First-principles data

Formula & Symmetry & Functional & Calculated band gap [eV] \\
\hline
BaCa$_{23}$Ti$_4$O$_{32}$ & Cmmm, #65 & r2SCANh & 4.64 \\
Ba3MgSb2O9 & P63/mmc & HSE & 4.79 \\
ZnBeO$_2$ & I$\bar{4}$2d, #122 & G0W0 with spin-orbit coupling & 5.51 \\
In$_{26}$AlP$_{27}$ & F$\bar{4}$3m, #216 & HSE & 1.51 \\
Cu2CdGeTe2S2 & C2 & HSE & 1.13 \\
ilmenite-type TlSbO$_3$ & - & HSE & 3.26 \\
In$_3$AlN$_4$ & Cm, #8 & HSE & 1.47 \\
Sr$_2$GeO$_4$ & P2$_1$/c, #14 & HSE & 5.48 \\
AlSiCN & Pmc21 & GW (G0W0 from r2SCAN) & 3.37 \\
Cu$_7$V$_6$O$_{19}$ & P$\bar{1}$, #2 & r2SCAN+U+rVV10 & 1.03 \\
SrCoGa4 & Pmma & r²SCAN & 0.00 \\
Sc2TiN3 & P-3m1 & r²SCAN & 0.00 \\